Calculated properties

AlPO2Se2 (P1)
functional: HSE06
heat of formation: -1.50 eV per atom

MnRh2Al4 (R-3m)
functional: mBEEF
remark: doubtful: it includes the strain energy of another functional's geometry
heat of formation: -0.87 eV per atom

BaTeBr (Immm)
functional: HSE06
heat of formation: -1.94 eV per atom

ScSbSTe2 (Imm2)
functional: r2SCAN
heat of formation: -0.75 eV per atom